DFT results

Compound & System & Functional & Remark & Result \\
\hline
N$_2$H$_4$ on Ir(211) with 1.8 preadsorbed CH$_2$CHCH$_2$ per nm² & 1.09 nm² of surface per periodic cell & r2SCAN+rVV10//rev-vdW-DF2 & the same calculation in rev-vdW-DF2 missed its lab check on clean surfaces & adsorption energy (negative if bound) -1.80 eV; change in adsorption energy from the clean surface (positive if weaker) 0.54 eV \\
SiH2Cl2 adsorbed on amorphous Ta2O5 with 4.7 OH per nm² & coverage 0.79 per nm², intact & rev-vdW-DF2//r2SCAN+rVV10 & not checked against measurements; one small patch, and a learned potential made the glass; the surface is metastable, as it has a lower form; at best metastable, as a reacted form is lower in r2SCAN+rVV10 & adsorption energy (negative if bound) -0.80 eV \\
Si$_2$H$_6$ adsorbed on a silicon-terminated C54 TiSi$_2$(111) surface already carrying 10.3 CH$_3$ per square nanometer & 1.36 nm² of surface per periodic cell & r2SCAN+rVV10//rev-vdW-DF2 & the same calculation in rev-vdW-DF2 missed its lab check on clean surfaces; the surface itself rearranges; the layer rearranges into a lower form than its reference; an adsorbed state may be short-lived; the layer has a lower arrangement that the search missed; may include a further rebuilding of the surface & adsorption energy (negative if bound) -0.31 eV \\
Si$_2$H$_6$ on Mo(321) with 3.6 preadsorbed N(CH$_3$)$_2$ per nm² & 1.11 nm² of surface per periodic cell & RPBE//rev-vdW-DF2 & the same calculation in rev-vdW-DF2 missed its lab check on clean surfaces; an adsorbed state may be short-lived; only a state on top of the layer, and a chemisorbed one may have been missed; it may split as it lands & adsorption energy (negative if bound) 0.19 eV \\
CO2 adsorbed on bare θ-TaN(0001), ending in Ta & coverage 1.12 per nm², intact & vdW-DF2 & the same calculation in r2SCAN+rVV10 missed its lab check; the surface is metastable, as it has a lower form; at best metastable, as a reacted form is lower in r2SCAN+rVV10 & adsorption energy (negative if bound) -1.72 eV \\
CH$_3$CH(CH$_3$)NCHCH$_3$ adsorbed on the Al-terminated NiAl(100) surface & - & r2SCAN+rVV10//rev-vdW-DF2 & the same calculation in rev-vdW-DF2 missed its lab check & adsorption energy (negative if bound) -2.60 eV; formation energy (against CH4(g), NH3(g) and H2(g)) 2.52 eV \\
BCl$_3$ adsorbed on β-Si$_3$N$_4$(0001) carrying 6.0 Cl atoms and 6.0 NH groups per square nanometre & non-dissociative adsorption, θ = 0.67 nm⁻² & HSE06-D3//r2SCAN+rVV10 & not checked against measurements & adsorption energy (negative if bound) -0.34 eV \\
Co(CO)3(NO) adsorbed on Co/Si-terminated CoSi(100) precovered with 4.3 I per nm² & 1.17 nm² cell & RPBE//rev-vdW-DF2 & the same calculation in rev-vdW-DF2 missed its lab check on clean surfaces; the surface itself rearranges; an adsorbed state may be short-lived & adsorption energy (negative if bound) 0.82 eV \\
SiHMe3 adsorbed on Si(111), with one CH3 on each top Si atom & non-dissociative adsorption, θ = 0.87 nm⁻² & ωB97M-V//r2SCAN+rVV10 & not checked against measurements & adsorption energy (negative if bound) -0.31 eV \\
F$_2$ on anatase TiO$_2$(101) with a fluorinated surface of 5.2 terminal F and 5.2 bridging F per nm² & non-dissociative adsorption, θ = 0.86 nm⁻² & HSE06-D3//r2SCAN+rVV10 & not checked against measurements; at best metastable, as a reacted form is lower in r2SCAN+rVV10 & adsorption energy (negative if bound) -0.07 eV \\
MoCl$_5$ on fluorinated β-Ga$_2$O$_3$(010) (2.9 terminal F and 8.7 bridging F per nm²) & non-dissociative adsorption, θ = 0.73 nm⁻² & rev-vdW-DF2//r2SCAN+rVV10 & not checked against measurements; the surface is metastable, as it has a lower form; at best metastable, as a reacted form is lower in r2SCAN+rVV10 & adsorption energy (negative if bound) -1.51 eV \\
CoCp2 adsorbed on bare InP(110) & non-dissociative adsorption, θ = 0.68 nm⁻² & r2SCAN+rVV10 & this method missed its lab check & adsorption energy (negative if bound) -1.07 eV \\
CH$_2$CO on (010)-oriented NiSi with a mixed Ni/Si terminating layer (crystal axes chosen so that b < a < c) & - & optB88-vdW//rev-vdW-DF2 & the same calculation in rev-vdW-DF2 missed its lab check & adsorption energy (negative if bound) -2.52 eV; formation energy (against CH4(g), H2O(g) and H2(g)) 1.26 eV \\
SiH$_2$Cl$_2$* on Si-terminated tetragonal WSi$_2$(112) with W* preadsorbed at 18.5 nm⁻² & 1.24 nm² of surface per periodic cell & optB88-vdW//rev-vdW-DF2 & the same calculation in rev-vdW-DF2 missed its lab check on clean surfaces; the surface itself rearranges; an adsorbed state may be short-lived; it may split as it lands; the layer is metastable & adsorption energy (negative if bound) -3.76 eV \\
SiF2(CH3)2 adsorbed on Pt(111) & - & RPBE//rev-vdW-DF2 & the same calculation in rev-vdW-DF2 missed its lab check & adsorption energy (negative if bound) 0.24 eV; formation energy (against CH4(g), SiH4(g), HF(g) and H2(g)) -1.62 eV \\
AlI$_3$ adsorbed on the mixed aluminum/scandium-terminated (111) face of Al$_3$Sc already covered with 5.2 iodine atoms per square nanometer & 1.16 nm² of surface per periodic cell & RPBE//rev-vdW-DF2 & the same calculation in rev-vdW-DF2 missed its lab check on clean surfaces; an adsorbed state may be short-lived & adsorption energy (negative if bound) 1.14 eV; change in adsorption energy from the clean surface (positive if weaker) 2.42 eV \\
CF2 adsorbed on bare monoclinic ZrO2(001) & coverage 0.93 per nm², intact & HSE06-D3//r2SCAN+rVV10 & not checked against measurements; the surface is metastable, as it has a lower form; at best metastable, as a reacted form is lower in r2SCAN+rVV10; a bond of the surface opens & adsorption energy (negative if bound) -1.08 eV \\
CH$_3$ adsorbed at 2.9 PF$_3$ nm⁻² precoverage on the Ni-terminated δ-Ni$_2$Si(100) surface (axes b<a<c) & 1.05 nm² of surface per periodic cell & optB88-vdW//rev-vdW-DF2 & the same calculation in rev-vdW-DF2 missed its lab check on clean surfaces & adsorption energy (negative if bound) -2.23 eV; change in adsorption energy from the clean surface (positive if weaker) -0.12 eV \\
ZrCl$_4$ adsorbate on a GaN(10$\bar{1}$0) slab whose top Ga each carry one F and whose top N each carry one H & non-dissociative adsorption, θ = 1.01 nm⁻² & r2SCAN+rVV10 & not checked against measurements; at best metastable, as a reacted form is lower in r2SCAN+rVV10 & adsorption energy (negative if bound) -1.68 eV \\
O$_2$ adsorbed on a fluorinated α-Al$_2$O$_3$(1$\bar{1}$02) surface bearing 8.2 terminal F/nm² and 8.2 bridging F/nm² & non-dissociative adsorption, θ = 0.82 nm⁻² & RPBE-D3//r2SCAN+rVV10 & not checked against measurements; the surface is metastable, as it has a lower form & adsorption energy (negative if bound) -0.08 eV \\
C$_2$H$_6$/Al(111), clean surface & non-dissociative adsorption, θ = 0.91 nm⁻² & rev-vdW-DF2 & the same calculation in r2SCAN+rVV10 missed its lab check & adsorption energy (negative if bound) -0.19 eV \\
adsorbed SiH$_2$Cl$_2$ on Si-terminated Mo$_3$Si(110) carrying 17.7 pre-adsorbed Mo per nm² & 1.35 nm² of surface per periodic cell & RPBE//rev-vdW-DF2 & the same calculation in rev-vdW-DF2 missed its lab check on clean surfaces; an adsorbed state may be short-lived; it may split as it lands & adsorption energy (negative if bound) -0.22 eV \\
Ni(CO)4 adsorbed on Si-terminated NiSi2(111) precovered with 7.8 Cl per nm² & 1.15 nm² cell & r2SCAN+rVV10//rev-vdW-DF2 & the same calculation in rev-vdW-DF2 missed its lab check on clean surfaces & adsorption energy (negative if bound) -0.34 eV; change in adsorption energy from the clean surface (positive if weaker) 0.09 eV \\
NO/D0_23-ZrAl$_3$(110) (Al-terminated) & - & optB88-vdW//rev-vdW-DF2 & the same calculation in rev-vdW-DF2 missed its lab check; some starts fell apart, so it may be short-lived & adsorption energy (negative if bound) -3.31 eV; formation energy (against NH3(g), H2O(g) and H2(g)) 0.79 eV \\
O$_3$ adsorbate on Ru(0001) predosed with 2.0 tmm per square nanometre & 1.02 nm² cell, tmm: trimethylenemethane & RPBE//rev-vdW-DF2 & the same calculation in rev-vdW-DF2 missed its lab check on clean surfaces; an adsorbed state may be short-lived; it may split as it lands & adsorption energy (negative if bound) -1.91 eV \\
Si2Cl6 adsorbed on hydroxylated monoclinic HfO2(001), with 7.6 bridging OH per nm² & coverage 0.95 per nm², intact & r2SCAN+rVV10 & not checked against measurements; partly dissociated, with a bond stretched by over 18% & adsorption energy (negative if bound) -2.19 eV \\
acetic acid on clean Re(0001) & non-dissociative adsorption, θ = 0.95 nm⁻² & r2SCAN+rVV10 & this method missed its lab check; at best metastable, as a reacted form is lower in r2SCAN+rVV10 & adsorption energy (negative if bound) -1.11 eV \\
HCOOH adsorbate on Rh(211) precovered with ethylcyclopentadienyl at an areal density of 1.7 nm⁻² & 1.78 nm² of surface per periodic cell & r2SCAN+rVV10//rev-vdW-DF2 & the same calculation in rev-vdW-DF2 missed its lab check on clean surfaces; the slab's lower magnetic state isn't used & adsorption energy (negative if bound) -1.19 eV \\
SiHMe3 adsorbed on hydroxylated rutile SnO2(110), with 4.7 terminal OH and 4.7 bridging OH per nm² & non-dissociative adsorption, θ = 0.78 nm⁻² & r2SCAN+rVV10 & not checked against measurements; depends on the slab's thickness; at best metastable, as a reacted form is lower in r2SCAN+rVV10 & adsorption energy (negative if bound) -0.42 eV \\
SiH$_2$I$_2$ adsorbed on Si-terminated PtSi(011) (b < a < c) precovered with 17.7 Pt nm⁻² & 1.58 nm² of surface per periodic cell & RPBE//rev-vdW-DF2 & the same calculation in rev-vdW-DF2 missed its lab check on clean surfaces; an adsorbed state may be short-lived; it may split as it lands & adsorption energy (negative if bound) -0.01 eV; change in adsorption energy from the clean surface (positive if weaker) -0.30 eV \\
GaMe3 adsorbed on diamond(111), with one H on each top C atom & non-dissociative adsorption, θ = 1.14 nm⁻² & rev-vdW-DF2//r2SCAN+rVV10 & not checked against measurements & adsorption energy (negative if bound) -0.38 eV \\
ZrCl$_4$ adsorbed on OH/H$_2$O-terminated AlN(0001), 3 OH and 1 H$_2$O per 4 top Al atoms & non-dissociative adsorption, θ = 1.00 nm⁻² & RPBE-D3//r2SCAN+rVV10 & not checked against measurements; partly dissociated, with a bond stretched by over 18%; the slab has an unscreened polarization field; the surface is metastable, as it has a lower form; a bond of the surface opens & adsorption energy (negative if bound) -1.53 eV \\